First-principles data

aqueous [Ag(SO4)2]³⁻, linear, singlet, ligand bound by 2 sulfuryl O; ligand, in any protonation state: sulfate | B3LYP-D4/C-PCM with no outer waters | bond length from Ag to the ligand's sulfuryl O 2.119 Å
O interstitial in amorphous In-Zn-O (In:Zn = 2:1), at a site where it relaxes in charge state 0 to a peroxide ion, with O–In bonds of 2.21 and 2.37 Å on one O and 2.18 and 2.18 Å on the other | r2SCAN (remark: a learned potential made the glass; not checked against measurements, and a related check on crystals missed; a single hole may be bound too weakly; one site in one model; includes a lasting rearrangement of the glass) | transition level below conduction band (0/-1) 0.07 eV | transition level below conduction band (-1/-2) 0.77 eV | transition level above valence band (0/-1) 0.84 eV | transition level above valence band (-1/-2) 0.14 eV
gallium zinc oxide (amorphous, 1 Ga per 2 Zn), O atom (bonded to 1 Ga and 3 Zn; 2.74 Å from the defect) at an O vacancy with one H 3.8 Å away (charge -1; as H on metal; the missing O was bonded to 2 Ga and 1 Zn; the metals nearest to the vacant site are Zn at 1.7 Å, Ga at 1.8 Å, Zn at 2.1 Å, Zn at 2.4 Å and Zn at 2.8 Å) | r2SCAN (remark: not checked against measurements; a learned potential made the glass; metals trap two of the electrons, and in HSE06 such forms are almost never as stable as charge +1; without the cell's charged background, about 0.2 eV higher per unit of positive charge; with the core hole its sign may differ) | initial-state O 1s binding-energy shift (relative to its element's mean in the defect-free film) 0.95 eV | initial-state O 1s binding-energy shift (relative to the same atom without the defect) 0.40 eV
zircon (ZrSiO4), hydrogen-vacancy pair (H_i–V_O), charge 0, spin 1/2, about Cs symmetry, nucleus: Zr with 7 O at 2.09 to 2.30 Å and 1 H at 2.36 Å, 3.76 Å from the atom with the most spin | DD-PBE0 on HSE06 geometries (remark: this charge is never the stable one) | net spin on the atom (in its Voronoi cell) 0.135 electrons
Ru GB diffusion in bcc Mo (along the Σ3(111)[1-10] STGB) | PBEsol (remark: the same calculation in r2SCAN missed its lab check) | activation energy including any defect formation (along [1-10]) 2.24 eV | activation energy including any defect formation (along [11-2]) 2.24 eV | activation energy in the easiest direction minus the bulk's -1.52 eV | activation energy in the easiest direction minus the bulk's, plus the segregation energy -2.63 eV
ZnO, vacancy-copper pair (V_O–Cu_Zn), charge 0, spin 1/2, about Cs symmetry, nucleus: Zn with 4 O at 1.96 to 2.00 Å, 3.22 Å from the atom with the most spin, mean of 2 alike | HSE06 (remark: this charge is never the stable one; the isotropic part lacks core polarization) | isotropic ⁶⁷Zn hyperfine coupling a -1.63 MHz | axial ⁶⁷Zn hyperfine coupling b (A∥ = a + 2b) -0.25 MHz
TiSi2 in Cmcm, Fe migration by the vacancy mechanism, on Ti's site, paired with a vacancy of Ti, axes a < c < b | PBEsol on r2SCAN geometries (remark: the same calculation in r2SCAN missed its lab check; an upper bound) | activation energy of diffusion at a fixed vacancy concentration 3.94 eV
pristine monoclinic HfO2(-111), Cl atom (in Cl2P; bonded to P, and to Hf of the surface; one of 2 alike) of reacted PCl3 (split into Cl2P (on Hf and O) and Cl (on Hf)), coverage 0.76 × 10¹⁴ cm⁻² | HSE06 ΔSCF on r2SCAN+rVV10 geometries (remark: not checked against measurements; other products may be lower) | core-level Cl 2p3/2 binding-energy shift (relative to Cl bonded to P in gaseous PCl3) -1.45 eV